Calculated properties

Within r²SCAN, NaSc(CO3)2 (R-3, #148) is found to have a modulus of elasticity in shear of 35 GPa and an E of 88 GPa. Within r²SCAN, YCu (Pm-3m) is found to have a modulus of elasticity in shear of 37.3 GPa and an E of 96 GPa. Ni3Ga (Pm-3m, #221) was studied in r²SCAN, where its modulus of elasticity in shear equals 91 GPa and its E equals 237 GPa. In experiments on B6O (R-3m), the shear modulus is 198 GPa (ceramic, 298 K, with <1% B2O3, extrapolated to zero porosity) and the Young's modulus is 459 GPa (ceramic, 298 K, with <1% B2O3, extrapolated to zero porosity). B6O (R-3m) was studied in r2SCAN+rVV10, where its modulus of elasticity in shear equals 219 GPa and its E equals 503 GPa. When ZrSiO4 (zircon, I41/amd) is measured, the shear modulus is 109 GPa (single crystal, 298 K, isotropic average, nonmetamict) and the Young's modulus is 195 GPa (ceramic, 298 K, monolithic, average of four samples, flexure load-deflection). reidite (zirconium(IV) silicate) (I41/a, #88) was studied in GGA-PBE, where its modulus of elasticity in shear equals 100 GPa and its E equals 261 GPa. Within r²SCAN, W3P (Pm-3n, #223) (spin polarization neglected) is found to have a modulus of elasticity in shear of 93 GPa and an E of 252 GPa. Within GGA-PBE, TaMoOs4Ga2 (P4/mmm, #123) is found to have a modulus of elasticity in shear of 116 GPa and an E of 305 GPa. LaHf2N3 (P-3m1) (no spin) was studied in r²SCAN, where its modulus of elasticity in shear equals 148 GPa and its E equals 356 GPa. Within r²SCAN, W2MoIr6Zn (Pm, #6) (spin polarization neglected) is found to have a modulus of elasticity in shear of 136 GPa and an E of 357 GPa. Within r²SCAN, YTh2Ni3Al3 (Amm2, #38) (spin polarization neglected) is found to have a modulus of elasticity in shear of 49 GPa and an E of 127 GPa. LiCaN (P63/mmc, #194) was studied in r²SCAN, where its modulus of elasticity in shear equals 63 GPa and its E equals 152 GPa. Within r2SCAN+U, Mn4B6O13 (I-43m, #217) is found to have a modulus of elasticity in shear of 75 GPa and an E of 198 GPa. Within r²SCAN, V2B3 (Cmcm, #63) (spin polarization neglected) is found to have a modulus of elasticity in shear of 253 GPa and an E of 590 GPa. Within GGA-PBE, ScZrBi (I4/mmm, #139) is found to have a modulus of elasticity in shear of 28 GPa and an E of 74 GPa. GdMgPd2 (Fm-3m, #225) was studied in GGA-PBE, where its modulus of elasticity in shear equals 19 GPa and its E equals 52 GPa. BeTi2O3 (P-62m, #189) was studied in r2SCAN+U, where its modulus of elasticity in shear equals 100 GPa and its E equals 248 GPa. Al3BC (P63/mmc) was studied in GGA-PBE, where its modulus of elasticity in shear equals 128 GPa and its E equals 296 GPa. TmRu3B2 (P6/mmm, #191) was studied in GGA-PBE, where its modulus of elasticity in shear equals 108 GPa and its E equals 280 GPa. Within r²SCAN, YbIrIn5 (P4/mmm, #123) is found to have a modulus of elasticity in shear of 38.8 GPa and an E of 99 GPa. Within r2SCAN+U, Al3VO6 (P-1, #2) is found to have a modulus of elasticity in shear of 136 GPa and an E of 344 GPa. Within GGA-PBE, VCr4ReAs2 (P-4m2, #115) is found to have a modulus of elasticity in shear of 108 GPa and an E of 282 GPa. Within r²SCAN, Mg2Zr2C (P-3m1) is found to have a modulus of elasticity in shear of 44 GPa and an E of 110 GPa. Lu2Th3C (R-3m) was studied in r²SCAN, where its modulus of elasticity in shear equals 39.9 GPa and its E equals 99 GPa. Li3UO4 (I4/mmm) was studied in r2SCAN+U, where its modulus of elasticity in shear equals 69.2 GPa and its E equals 170 GPa.